DFT results

compound & system & theory & remark & minimum Ti-Ir distance from the solute [angstrom] & Bader partial charge of the Ti impurity atom [e] & atomic volume of the Ti solute (Voronoi) [Å³] \\
\hline
interfacial Ti in coherently matched Ir(111)/Ru(0001) & most stable site, one solute atom per 0.77 nm², matched at 1:1 surface cells, rotated by 0°, Ru strained by 0.5% and 0.5% & r²SCAN & an idealized interface, with no sites tried inside the Ru & 2.70 & 1.61 & 14.1 \\